First-principles data

Crystal & Symmetry & Functional & Result \\
\hline
Tl2Pb2Se3 & R-3m & HSE06 & calculated smallest direct gap 0.63 eV \\
TiSrF6 & Fm-3m, no. 225 & r2SCAN & volume 19.7 Å^3/atom \\